DFT results

1. K2NiF4-type Ca2SiO4: MN15 calculated widest gap near the Fermi level 7.758 eV, calculated gap between filled and empty levels 7.758 eV
2. Mg4SnSiO8 [C2/m], neutral V_O (next to 3 Mg and 1 Si), cell size N_atoms = 28: DD-RSH-CAM+SOC calculated widest gap near the Fermi level 3.133 eV, calculated gap between filled and empty levels 2.962 eV
3. Ga6AlP3As4 [Cm], neutral P vacancy (site 1 of 3), 42-atom cell: hybrid DFT (HSE06) (remark: doubtful: a missing or small moment may come from starting with too little spin, or none) calculated widest gap near the Fermi level 0.390 eV, calculated gap between filled and empty levels 0.000 eV, net spin moment of the cell 0.000 μB, largest spin moment on one atom 0.000 μB
4. Y2LuScO6 [P-6m2], neutral V_Y, cell size N_atoms = 30: DD-RSH-CAM calculated widest gap near the Fermi level 2.795 eV, net spin moment of the cell 3 μB, largest spin moment on one atom 0.710 μB
5. Sc2Bi3SbTe9 [P1], neutral V_Bi (site 1 of 3), cell size N_atoms = 30: r2SCAN+D3(BJ) calculated widest gap near the Fermi level 0.536 eV, calculated gap between filled and empty levels 0.000 eV
6. YC3O6H3 [R3m], Br_O (2-fold site), 1 of 12 replaced: HSE12 calculated widest gap near the Fermi level 3.041 eV, calculated gap between filled and empty levels 2.813 eV, net spin moment of the cell 1 μB, largest spin moment on one atom 0.191 μB
7. Sr2GaTaO6 [Fm-3m], neutral V_O, cell size N_atoms = 40: HISS+SOC calculated widest gap near the Fermi level 3.900 eV, calculated gap between filled and empty levels 3.900 eV
8. BaIrSbO6 [P312], neutral H_i, cell size N_atoms = 27: r2SCAN+D3(BJ)-ATM calculated widest gap near the Fermi level 1.630 eV, calculated gap between filled and empty levels 0.094 eV
9. Mg2GeSe4 [I-42m], neutral V_Mg, cell size N_atoms = 35: hybrid DFT (HSE06) calculated widest gap near the Fermi level 2.219 eV, calculated gap between filled and empty levels 0.000 eV, net spin moment of the cell 2 μB, largest spin moment on one atom 0.264 μB [measured: undoped Mg2GeSe4 (orthorhombic, Pnma): band gap 2.02 eV (single crystal)]
10. Ba4P2S [I41/amd], Sb_P, 1 of 8 replaced: hybrid DFT (HSE06) calculated widest gap near the Fermi level 1.542 eV, calculated gap between filled and empty levels 1.542 eV
11. W3MoSe3Te5 [Cm], Ta_W (site 2 of 3), 1 of 6 replaced: optB88-vdW calculated widest gap near the Fermi level 0.540 eV, calculated gap between filled and empty levels 0.000 eV
12. Cs3TeO3F3 [R3], Cl substituting for F, 1 in 9: DFT (r2SCAN) calculated widest gap near the Fermi level 3.024 eV, calculated gap between filled and empty levels 3.024 eV